Simulation summary

r²SCAN predicts that the recoil ejection of ZnCl from the surface of ZnO(101̄0) (wurtzite), bare then modified, O ⟶ 2 Cl at 4.5 nm⁻² (outward-normal kick to the whole ZnCl group incl. shared ligands, 1 Zn-O, 2 Zn-Cl and 1 Cl-Zn bonds to the surface, Zn 1.23 Å below the highest atom, 1.34 nm² cell, 0 K) has a Zn–O bond length to the surface before the recoil of 1.94 Å, a ⟨d(Zn-Cl)⟩ to the surface before the kick of 2.35 Å, a Cl–Zn bond length to the surface before the recoil of 2.36 Å, a Zn–Cl distance inside the group before the recoil kick of 2.21 Å, a summed Bader atomic charges of the moiety before the momentum kick of 0.60 e and a Bader effective charge of the struck zinc atom before momentum transfer of 1.19 e.